First-principles data

Compound; Case; Functional; Remark; Arrhenius activation energy referenced to the adsorbed state at 250 °C [eV]; Base-10 logarithm of the unimolecular rate constant from the adsorbed state in s⁻¹ at 250 °C; log10 of the backward rate constant (s⁻¹) at 250 °C; log10 of the reaction probability at 250 °C
amorphous SiO2 with 4.1 OH per nm²; reaction OH* + CF3COOH → O2CCF3* + H2O, 1.45 nm² cell, gas at 10 Pa; transition-state theory on ωB97M-V//r2SCAN+rVV10; "r2SCAN+rVV10 missed its lab check on sticking probabilities; one patch of a glass that a learned potential made; the slab has a lower form"; 1.13; 0.7; 4.4; -8.6
a-Si3N4 surface bearing 4.3 NH2 groups and 4.3 NH groups per nm²; "reaction C2F3O2* + H2O → CF3COOH + OH* at a full inhibitor layer of CF3COOH (bound by CF3COOH + NH2* → C2O2F3* + NH3; 3.4 per nm²), 1.16 nm² cell, gas at 10 Pa"; transition-state theory on HSE06-D3(BJ)//r2SCAN+rVV10; "r2SCAN+rVV10 missed its lab check on layers' densities and losses; a higher saddle may lie on the way; its edge-sharing tetrahedra may be unusually reactive; one patch of a glass that a learned potential made; the slab has a lower form"; 0.80; 3.1; 1.3; -7.6